* rutile SnO2 (P42/mnm, no. 136), migration of the Sb interstitial, 5+ charge state: HSE06 (remark: In r2SCAN a form with the displaced host atom further from the guest, or the host further rearranged, lies up to 0.4 eV below the lowest compact form) migration barrier along [0 0 1] 1.71 eV
* rhombohedral LiTaO3 (R3c, no. 161), migration of the Mo interstitial, 2+ charge state, unpaired electrons: 2: HSE06 energy barrier for three-dimensional migration 2.46 eV
* zinc-blende CdTe, migration of the In interstitial, 3+ charge state: RPA+ on r²SCAN's orbitals (remark: In r2SCAN a form with the displaced host atom further from the guest, or the host further rearranged, lies up to 0.6 eV below the lowest compact form; r2SCAN's gap at that k-point is only 0.49 eV in one structure, and the RPA is unsure at small gaps; this method missed its lab check) migration barrier in all three dimensions 0.95 eV
* hexagonal Ba2InAlO5 (P63/mmc, no. 194), vacancy-mediated Ba self-diffusion, ion charge: 2, path: the easiest: HSE06 on a learned potential's paths activation barrier for hopping 1.65 eV
* ZrO2 (P21/c), Mn migration by the interstitial mechanism, monoclinic, charge +3, unpaired electrons: 4: r2SCAN migration barrier along [1 0 1] 2.72 eV, upper bound on the 3D migration barrier 2.85 eV
* α-quartz GeO2 (P3121, no. 152), migration of the Zr interstitial, 4+ charge state: r2SCAN migration barrier along [0 0 1] 1.06 eV, upper bound on the 3D migration barrier 1.49 eV
* AlN, O migration by the interstitial mechanism, wurtzite, charge -2: RPA+ on r²SCAN's orbitals (remark: this method missed its lab check) migration barrier in the (0 0 1) plane 1.24 eV
* ordered ferroelectric Hf0.5Zr0.5O2, migration of the Li interstitial, 1+ charge state: HSE06 (remark: this method missed its lab check) migration barrier along [1 0 0] 1.18 eV